First-principles data

According to PBEsol, NaLiCa2I6 (space group R3, no. 146) has a volume of 36.1 Å³ per atom. At the r2SCAN level, NiGe (space group P213) (+2% uniaxial strain along [111]) shows an energy relative to the unstrained cell of 2.183 meV/atom and a uniaxial stress, positive in tension of 2.538 GPa. At the r2SCAN+D3(BJ) level, TeS2 (space group P63/mmc, no. 194) shows a density of 4.326 g/cm³, a mean distance to the nearest neighbour of 2.715 Å, a lattice constant a of 3.674 Å, a lattice constant c of 12.59 Å and a shortest distance from Te to another atom of 2.715 Å. At the BLYP level, Ti5NbCo6 (space group Immm, no. 71) shows a volume of 13.6 Å³ per atom.